Computed values

r2SCAN+U run on BeMnF4 (I-42m) finished: ΔHf = -3.18 eV atom⁻¹
r2SCAN+rVV10 run on GeP2S (No. 31) finished: DOS effective mass of electrons mde = 0.83 m0, m*e along the lightest axis = 0.27 m0, heaviest principal electron mass = 0.47 m0, energy separation to the next conduction band at the CBM = 0.71 eV, DOS effective mass md* for holes = 0.65 m0, minimum eigenvalue of the hole effective-mass tensor = 0.44 m0
r2SCAN meta-GGA run on TaZr3CN3 (No. 123) finished: magnetic moment per atom = 0.00 Bohr magnetons per atom
r2SCAN+rVV10 run on PdBr2F (No. 71) finished: mean atomic volume = 21.6 Å³ per atom
r2SCAN+D4 run on GaN2H6Cl3 (No. 12) finished: mean atomic volume = 12.4 Å³ per atom
r2SCAN meta-GGA run on PbCaSe2 (No. 166) finished: static k value = 29.1
r2SCAN meta-GGA run on TaSbO4 (No. 2) finished: ΔHf = -2.42 eV atom⁻¹
r2SCAN meta-GGA run on AlSc3B (No. 221) finished: magnetic moment per atom = 0.00 Bohr magnetons per atom
vdW-DF3-opt2 run on SnSrSeS (No. 119) finished: ΔHf = -1.33 eV atom⁻¹
an independent-particle absorption spectrum (r2SCAN, shifted to HSE06's gap) run on potassium cadmium fluoride (No. 127), gap: HSE06, wavelength: 589, thickness: 500 finished: Abbe number = 72.2
PBE, from the Fermi surface run on GaIr2Li (No. 225) finished: mean plasma energy ħω_p = 8.00 eV
r2SCAN meta-GGA run on Y5Si3 (P63/mcm) finished: current spin polarization P (majority minus minority) = 0.0 %, lowest Drude plasma frequency in any crystal direction = 1.66 eV, intraband plasma frequency maximised over crystal directions = 1.74 eV, ρ × λ = 42.5 10⁻¹⁶ Ω m², resistivity times electron mean free path along the axis where the product is smallest = 34.4 10⁻¹⁶ Ω m², resistivity times electron mean free path along the axis where the product is largest = 48.3 10⁻¹⁶ Ω m²
r2SCAN meta-GGA run on TaZrN3 (No. 161) finished: mass density = 8.61 g/cm3, cohesive energy of the solid = 7.08 eV atom⁻¹
r2SCAN+rVV10 run on Ba3K3AsP2 (No. 63) (remark: without LO-TO splitting) finished: top zone-centre optical mode = 206 cm-1
r2SCAN, from the Fermi surface run on Heusler VFe2Si finished: mean plasma energy ħω_p = 3.80 eV
r2SCAN meta-GGA run on Sm3GeC (Pm-3m) finished: mass density = 7.37 g/cm3, density of states at the Fermi energy = 0.375 per eV per atom
r2SCAN+D3 run on SbClF2 (P21/m) finished: magnetic moment per atom = 0.00 Bohr magnetons per atom
vdW-DF-cx run on α-tin selenide (No. 62) finished: magnetic moment per atom = 0.00 Bohr magnetons per atom
HSE06 hybrid DFT run on palladium dioxide (No. 58) finished: calculated bandgap = 1.40 eV
r2SCAN meta-GGA run on NaIOF2 (No. 63) finished: electronic dielectric constant = 3.29, lowest optical phonon frequency at Γ = -175 cm-1, highest optical phonon frequency for q → 0 including the nonanalytic term = 565 cm-1
r2SCAN, at 300 K with vibrations run on WNbRbO6 (No. 76) finished: r2SCAN volume at 300 K including vibrational effects = 15.77 Å³ per atom
r2SCAN meta-GGA run on Ni2Mg2LiSb2 (No. 115) finished: ΔHf = -0.44 eV atom⁻¹
HSE06 hybrid DFT run on Pt2P3S (No. 2) finished: calculated Eg (direct) = 1.43 eV
r2SCAN+rVV10 run on Zn2SbI (No. 115) finished: ΔHf = -0.23 eV atom⁻¹
r2SCAN meta-GGA run on AlLuC (No. 63) finished: room-temperature resistivity = 18.8 uOhm cm
r2SCAN meta-GGA run on ZnSr3Sb2O9 (No. 164) finished: DOS effective mass of electrons mde = 0.24 m0, m*e along the lightest axis = 0.24 m0, heaviest principal electron mass = 0.26 m0, energy separation to the next conduction band at the CBM = 4.42 eV, DOS effective mass md* for holes = 6.36 m0, minimum eigenvalue of the hole effective-mass tensor = 1.38 m0
r2SCAN meta-GGA run on double perovskite Ba2NaIO6, temperature: 300 finished: lattice thermal conductivity along the most conductive direction at 300 K (BTE, r2SCAN) = 4.04 W/mK, lattice thermal conductivity along the least conductive direction at 300 K (BTE, r2SCAN) = 4.04 W/mK, κL,max/κL,min at 300 K (r2SCAN, BTE) = 1.00, directionally averaged lattice thermal conductivity κl at 300 K for a monoisotopic composition (Peierls–Boltzmann equation, r2SCAN) = 4.06 W/mK, average frequency-normalised phonon linewidth at 300 K (Boltzmann transport, r2SCAN) = 2.3 %, relative coherence contribution to the lattice thermal conductivity at 300 K (BTE, r2SCAN) = 4 %
r2SCAN, of the electrons alone, at long wavelengths run on Cs3YF6 (I4/mmm) finished: Δn = 0.032, refr. index = 1.455
r2SCAN meta-GGA run on Mn2In2O7 (Fd-3m) finished: magnetic moment per atom = 0.55 Bohr magnetons per atom
r2SCAN+rVV10 run on Sn2SO4F2 (No. 15) finished: ΔHf = -1.79 eV atom⁻¹
r2SCAN meta-GGA run on GaCsH4 (No. 44) finished: mean atomic volume = 20.7 Å³ per atom
HSE06 hybrid DFT run on actinium nitride (No. 186) finished: energy above the lowest-energy combination of other phases = -191 meV per atom